Computed values

Crystal & Space group & System & Method & Density of states within about 0.2 eV of the Fermi level [states/eV per atom] \\
\hline
Ag2 Ba1 Zn2 & #139 & (1 0 0) surface, film thickness 9.4 Å & GGA-PBEsol & 0.462 \\